Calculated properties

- Si [Fd3̄m, cubic], interstitial C at the 90° Shockley partial, Burgers vector 1/6⟨112⟩, line along ⟨110⟩, glide plane (111), core structure: glide set, with the single-period reconstruction, one defect per 15.4 Å of line: HSE06 on r²SCAN geometries (remark: the same calculation in r2SCAN missed its lab check) binding energy to the dislocation (positive if they attract, charge 0) 2.12 eV, binding energy to the dislocation (positive if they attract, charge -1) 2.41 eV